## TiN(111) capped with a complete NH layer in place of the next N layer, reaction N-H* + HfCp(NMe2)3 → N-Hf(C5H5)(NMe2)2* + HNMe2 (HfCp(NMe2)3 = (cyclopentadienyl)tris(dimethylamido)hafnium), 0.93 nm² surface unit cell
RPBE//r2SCAN+rVV10 results
remark: not checked against measurements
energy of the separated products relative to the separated reactants: 1.31 eV

## clean tungsten (110) surface, reaction MoO2Br2 → MoO2Br* + Br* at a full inhibitor layer of bis(dimethylamino)dimethylsilane (bound by SiMe2(NMe2)2 → SiC4H12N* + C2H6N*; 1.3 per nm²), 1.48 nm² surface unit cell
optB88-vdW//r2SCAN+rVV10 results
remark: not checked against measurements; other bonds change too; the inhibitors move aside, over an unknown barrier
final-state energy with products adsorbed, relative to reactants at infinite separation: -3.91 eV

## amorphous SiO2 with 4.1 OH per 100 Å² of surface, dicarbonyl(methylcyclopentadienyl)(nitrosyl)molybdenum adsorbed on a full inhibitor layer of bis(dimethylamino)dimethylsilane (bound by SiMe2(NMe2)2 + H* → SiC4H12N* + C2H7N; 2.1 per nm²), 1.45 nm² surface unit cell
transition-state theory on r2SCAN+rVV10 results
remark: not checked against measurements; one patch of a glass that a learned potential made; the slab has a lower form; with estimated vibrations
activation energy for molecular desorption from the Arrhenius equation at 250 °C: 0.65 eV
log₁₀ of the Arrhenius prefactor for desorption of the intact molecule, in s⁻¹, at 250 °C: 17.9
log10 k_des (k_des in s⁻¹) for desorption of the intact molecule at 150 °C: 10.1
log10 k_des (k_des in s⁻¹) for desorption of the intact molecule at 250 °C: 11.6
log10 k_des (k_des in s⁻¹) for desorption of the intact molecule at 350 °C: 12.6

## amorphous HfO2 with 6.7 OH per 100 Å² of surface, reaction O-H* + SiMe2(nOct)(NMe2) → O-SiMe2(nOct)* + HNMe2 (SiMe2(nOct)(NMe2) = (dimethylamino)dimethyl(octyl)silane), 2.39 nm² slab cell, gas phase at 10 Pa
transition-state theory on rev-vdW-DF2//r2SCAN+rVV10 results
remark: this method missed its lab check on sticking probabilities; a lower path may exist; includes a rearrangement of the surface; one patch of a glass that a learned potential made
log10 of the net turnover frequency in s⁻¹ at 150 °C, neglecting competing reactions: -7.9
log10 of the net turnover frequency in s⁻¹ at 250 °C, neglecting competing reactions: -6.3
log10 of the net turnover frequency in s⁻¹ at 350 °C, neglecting competing reactions: -6.3
log10 of the net turnover frequency in s⁻¹ at 450 °C, neglecting competing reactions: -6.3

## clean ruthenium (0001) surface, (cyclopentadienyl)tris(dimethylamido)hafnium adsorbed on a full inhibitor layer of butyltrihydroxysilane (bound by Si(nBu)(OH)3 → SiC4H11O3* + ½ H2; 5.1 per nm²), 1.57 nm² surface unit cell
r2SCAN+rVV10 results
nearest-neighbour distance from the molecule's Hf to inhibitor H: 3.11 Å
vertical distance of the precursor's Hf above the undisturbed layer's highest heavy atom: 2.7 Å
Bader charge of the adsorbate: 0.02 e

## clean copper (111) surface, reaction HfCl4 → HfCl3* + Cl* at a full inhibitor layer of CF3C2H4SH (bound by CF3C2H4SH → C3H4SF3* + ½ H2; 6.1 per nm²), 1.48 nm² surface unit cell
rev-vdW-DF2//r2SCAN+rVV10 results
remark: not checked against measurements; a surface atom is drawn up, over an unknown barrier
final-state energy with products adsorbed, relative to reactants at infinite separation: 2.75 eV